Computed values

We ran HISS on nitrogen on the oxygen site near the interface of a-HfO2 on a-InGaZn4O7 (2.9 Å into the amorphous InGaZn4O7 from interface 2, at a site bonded to 1 Ga + 3 Zn, Fermi level at the VBM of amorphous InGaZn4O7, against N2 molecules and O2 molecules) (remark: one site in one model; not checked against measurements) and found that its formation energy (charge 0) is 4.96 eV and its formation energy (charge -1) is 7.25 eV.
We ran r2SCAN meta-GGA on H interstitial near the amorphous Al2O3/amorphous Si3N4 interface (amorphous Al2O3 layer, 0.5 Å away from interface 2, bonded to 1 oxygen when the charge is +1 and to 2 aluminum when it is -1, Fermi level at the top of the valence band of amorphous Si3N4, with respect to H2 molecules) (remark: one site in one model; the H stays a proton, with its electrons on the stack's own atoms; not checked against measurements) and found that its formation energy (charge 0) is 2.82 eV.
We ran RPBE//rev-vdW-DF2 on Ir(cyclo[CCHCHCHCH])(CO)2 adsorbed on Ir(100) (remark: the same calculation in rev-vdW-DF2 missed its lab check; an adsorbate's ring lies on the surface, and has nearly left its metal) and found that its formation energy (against Ir(s), CH4(g), H2O(g) and H2(g)) is 8.15 eV.
We ran HSE06 hybrid DFT on a Si vacancy near the Si2N2O/Si(001) interface (on the Si side, 2.3 Å from interface 1, site with 4 Si nearest neighbors, Fermi level at the Si valence band maximum, Si reservoir) (remark: one site in one model; includes a wider rearrangement of the stack; not checked against measurements) and found that its formation energy (charge 0) is 2.97 eV.
We ran optB88-vdW//rev-vdW-DF2 on Al(CH3CH(CH2)CH3)3Cl adsorbed on Al/Cu-terminated θ-CuAl2(101) (remark: the same calculation in rev-vdW-DF2 missed its lab check) and found that its formation energy (against Al(s), CH4(g), HCl(g) and H2(g)) is 4.81 eV.
When oxygen interstitial defect in a-Ga-Zn-O, Ga/Zn = 1/1 (site that relaxes to a peroxide ion in charge state 0, with one O bonded to two Ga at 1.92 and 1.93 Å and the second O to two Zn at 2.04 and 2.13 Å, E_F = E_CBM, μ referenced to ½O2) is calculated with HISS (remark: a learned potential made the glass; not checked against measurements, and a related check on crystals missed; one site in one model; may include the glass's own relaxation; includes a lasting rearrangement of the glass), the formation energy (charge -2) is -2.68 eV.
We ran r2SCAN+rVV10//rev-vdW-DF2 on NH* on Al/Ni-terminated NiAl(110) precovered with 5.3 Al(CH3)/nm² (supercell area of 0.94 nm²) (remark: the same calculation in rev-vdW-DF2 missed its lab check on clean surfaces; an adsorbed state may be short-lived) and found that its formation energy (against NH3(g) and H2(g)) is -0.02 eV and its change in adsorption energy from the clean surface (positive if weaker) is 0.33 eV.
We ran HISS on interstitial H near the interface of HfO2 on In-terminated InP(001) (4.3 Å into the amorphous HfO2 from interface 1, the upper cation-terminated (001) face of InP against HfO2, bonded to 1 O at charge +1, bonded to 3 Hf at charge -1, Fermi level at the VBM of InP, against H2 molecules) (remark: one site in one model; includes a wider rearrangement of the stack; not checked against measurements) and found that its formation energy (charge +1) is -1.83 eV.
We ran optB88-vdW//rev-vdW-DF2 on CH3O adsorbed on (10-15)-oriented ruthenium after prior adsorption of 1.8 C₅H₅ groups per nm² (supercell area of 1.69 nm²) (remark: the same calculation in rev-vdW-DF2 missed its lab check on clean surfaces) and found that its formation energy (against CH4(g), H2O(g) and H2(g)) is -0.02 eV.
We ran r2SCAN+rVV10//rev-vdW-DF2 on CH2 adsorbed on Rh(111) precovered with 3.0 CH2CHCH2 per nm² (1.01 nm² cell) (remark: the same calculation in rev-vdW-DF2 missed its lab check on clean surfaces; the slab's lower magnetic state isn't used) and found that its formation energy (against CH4(g) and H2(g)) is 0.74 eV and its change in adsorption energy from the clean surface (positive if weaker) is 0.12 eV.
When O interstitial near the amorphous Al2O3/amorphous In3GaZn2O8 interface (3.4 Å into the amorphous In3GaZn2O8 from interface 2, bonded to 1 In + 1 O + 1 Zn at charge 0, bonded to 1 In + 2 Zn at charge -2, Fermi level at the VBM of amorphous In3GaZn2O8, against O2 molecules) is calculated with r2SCAN meta-GGA (remark: one site in one model; not checked against measurements), the formation energy (charge 0) is 0.55 eV and the formation energy (charge -1) is 1.48 eV.
We ran RPBE//rev-vdW-DF2 on CH2CH2OH on I-precovered Mo(110) (5.3 I/nm²) (supercell area of 1.12 nm²) (remark: the same calculation in rev-vdW-DF2 missed its lab check on clean surfaces) and found that its formation energy (against CH4(g), H2O(g) and H2(g)) is 3.21 eV and its change in adsorption energy from the clean surface (positive if weaker) is 1.02 eV.
We ran r2SCAN meta-GGA on interstitial nitrogen near the Si(001)/SiO2 interface (model 2) (1.3 Å deep on the Si side of interface 1, 3 Si bonds for q = +1, 3 Si bonds for q = -1, E_F = E_VBM(Si), μ from N2 molecules) (remark: one site in one model; includes a wider rearrangement of the stack; the defect moves or rebonds away from this site; not checked against measurements) and found that its formation energy (charge 0) is -0.18 eV and its formation energy (charge -1) is 0.38 eV.
When V_Si near the interface of SiO2 on the polar faces of 4H-SiC, model 3 (0.6 Å into the 4H-SiC from interface 1, the Si face, (0001), of 4H-SiC against SiO2, at a site bonded to 3 C + 1 O, Fermi level at the VBM of 4H-SiC, against Si) is calculated with HSE06 hybrid DFT (remark: one site in one model; the defect moves or rebonds away from this site; includes a wider rearrangement of the stack; not checked against measurements), the formation energy (charge 0) is 7.15 eV.
We ran RPBE//rev-vdW-DF2 on CH3CH(CH3)N(ads) on CoSi2(110) with Co/Si termination (remark: the same calculation in rev-vdW-DF2 missed its lab check) and found that its formation energy (against CH4(g), NH3(g) and H2(g)) is 2.33 eV.
We ran rev-vdW-DF2 on SiH3 adsorbed on Si-terminated Mo3Si(110) precovered with 3.7 PF3 per nm² (1.35 nm² cell) (remark: this method missed its lab check on clean surfaces) and found that its formation energy (against SiH4(g) and H2(g)) is -0.69 eV and its change in adsorption energy from the clean surface (positive if weaker) is 0.48 eV.
When O interstitial near the amorphous HfO2/amorphous In2O3 interface (1.7 Å into the amorphous HfO2 from interface 2, bonded to 2 In + 1 O at charge +2, bonded to 2 Hf + 1 In at charge -2, Fermi level at the VBM of amorphous In2O3, against O2 molecules) is calculated with HSE06 hybrid DFT (remark: one site in one model; its depth differs with its charge; not checked against measurements), the formation energy (charge +1) is -0.56 eV.
When fluorine substituting for oxygen in amorphous InGaZnO4 (where the host O had bonds of 1.96 Å to Zn and 2.03 and 2.08 Å to In, Fermi level at the bottom of the conduction band, with respect to 1/2 F2 and 1/2 O2) is calculated with r2SCAN meta-GGA (remark: a learned potential made the glass; not checked against measurements; one site in one model), the formation energy (charge +1) is -1.11 eV.
When CHCCHCC* on Al/Co-terminated CoAl(110) precovered with 5.5 AlCl/nm² (supercell area of 0.91 nm²) is calculated with optB88-vdW//rev-vdW-DF2 (remark: the same calculation in rev-vdW-DF2 missed its lab check on clean surfaces; an adsorbed state may be short-lived), the formation energy (against CH4(g) and H2(g)) is 7.45 eV and the change in adsorption energy from the clean surface (positive if weaker) is 1.35 eV.
We ran optB88-vdW//rev-vdW-DF2 on SiH3SiHSiH3 adsorbed on Cl-precovered (8.7 nm⁻²) Si-terminated NiSi2(111) (supercell area of 1.15 nm²) (remark: the same calculation in rev-vdW-DF2 missed its lab check on clean surfaces; the surface itself rearranges) and found that its formation energy (against SiH4(g) and H2(g)) is 0.58 eV and its change in adsorption energy from the clean surface (positive if weaker) is 1.46 eV.
When SiHI2 adsorbed on Si-terminated tetragonal MoSi2(112) precovered with 3.6 (Cp) per nm² (supercell area of 1.65 nm²) is calculated with optB88-vdW//rev-vdW-DF2 (remark: the same calculation in rev-vdW-DF2 missed its lab check on clean surfaces; the layer rearranges into a higher form than its reference, and a lower one may exist; the search may have missed a lower arrangement of the layer), the formation energy (against HI(g), SiH4(g) and H2(g)) is -1.53 eV.
When SiHCl2 on Si-terminated PtSi(011) (cell axes b < a < c) pre-covered with 6.3 Cl/nm² (supercell area of 1.58 nm²) is calculated with r2SCAN+rVV10//rev-vdW-DF2 (remark: the same calculation in rev-vdW-DF2 missed its lab check on clean surfaces), the formation energy (against HCl(g), SiH4(g) and H2(g)) is -1.86 eV and the change in adsorption energy from the clean surface (positive if weaker) is 0.99 eV.
When SiH2Cl adsorbate on Ni/Si-terminated NiSi(111) with a preadsorbed dmap density of 1.9 nm⁻² (1.54 nm² cell, dmap: 1-dimethylamino-2-propoxide) is calculated with rev-vdW-DF2 (remark: this method missed its lab check on clean surfaces; the layer has a lower arrangement that the search missed), the formation energy (against SiH4(g), HCl(g) and H2(g)) is -1.71 eV.
When atomic Ta coadsorbed with a pre-existing Cl adlayer (3.9 atoms nm⁻²) on Si-terminated TaSi2(10-12) (supercell area of 1.53 nm²) is calculated with rev-vdW-DF2 (remark: this method missed its lab check on clean surfaces; an adsorbed state may be short-lived), the formation energy (against Ta(s)) is 1.13 eV and the change in adsorption energy from the clean surface (positive if weaker) is 0.21 eV.